- Ruddlesden-Popper SrLa2Al2O7, temperature: 300: r²SCAN κ_L along c at 300 K (r2SCAN-BTE) 6.72 W/(m·K)